DFT results

transition-state theory on ωB97M-V//r2SCAN+rVV10 with a CCSD(T) cluster correction predicts that the reaction GeH4(g) + Cl* → H* + GeH3Cl(g) (exchange with a surface group; the two bonds swap partners) at a surface Si atom on Si(001)-(2×1)-Cl surface with the in-plane lattice strained −3.0% from its unstrained value (2.22 nm² cell) (remark: not checked against measurements) has a log10 of the reaction rate per free site in s⁻¹ from the gas at 1 Torr and 400 °C of -10.6, a log10 of the reaction rate per free site in s⁻¹ from the gas at 1 Torr and 600 °C of -7.4, a log10 of the reaction rate per free site in s⁻¹ from the gas at 1 Torr and 800 °C of -5.4 and a log10 of the reaction rate per free site in s⁻¹ from the gas at 1 Torr and 1000 °C of -4.0.